First-principles data

r2SCAN predicts that the BaMg2Si2 (103) surface [I4/mmm] has an adsorption energy of intact NH3 (r²SCAN) of -0.87 eV.